Simulation summary

At the PET-MAD-S 1.6 (machine-learned potential) level, TiSiGe2 [P-4m2] shows a c11 of 83.59 GPa, a c12 of 42.79 GPa, a c13 of 65.54 GPa, a c33 of 114.0 GPa, a c44 of -20.00 GPa and a maximum phonon frequency at Γ (simulation cell) of 346.7 cm⁻¹. At the EAM (force field) level, NiPtAg2Cu4 [P4/mmm] ((1,1) superlattice) shows a c11 of 194.7 GPa, a c12 of 27.06 GPa, a c13 of 112.4 GPa, a c33 of 154.5 GPa and a c44 of 68.91 GPa. At the MACE-MPA-0 (machine-learned potential) level, InBN2 [P3m1] shows a c11 of 74.46 GPa, a c12 of 313.8 GPa, a c13 of 94.02 GPa, a c33 of 472.7 GPa, a c44 of 71.82 GPa and a maximum phonon frequency at Γ (simulation cell) of 1050 cm⁻¹.